Calculations on the etch step (*O)SiF3 + H2O(g) → *OH + SiF3(OH)(g) (H2O breaking the last Si-O back bond; once the site has reacted with 3 HF) on dehydroxylated α-quartz SiO2(0001) with siloxane bridges (1.44 nm² cell) with r2SCAN+rVV10 yield a ZPE(TS) − ZPE(adsorbed reactant) of -0.10 eV, a zero-point correction to the barrier measured from the separated reactants of -0.01 eV, a ZPE correction to E_ads (before reaction) of 0.1 eV and a ZPVE term in ΔE_r (sep. reactants → sep. products) of 0.04 eV.